DFT results

## pristine Mo(110), surface Mo atom (bonded to H and 10 Mo; level with the adsorbate-free surface's top heavy atom; one of 2 alike) beside reacted SiH3(NiPr2) (split into C6H16NSi (on Mo) and H (on Mo)), coverage 0.89 per nm²
RPBE ΔSCF on r2SCAN+rVV10 geometries results
remark: its lab check passed, but had no case like this; other products may be lower
Mo 3d5/2 core-level binding energy relative to EF (calibrated against one experimental peak): 227.70 eV
Mo 3d5/2 CLS relative to the substrate component: -0.20 eV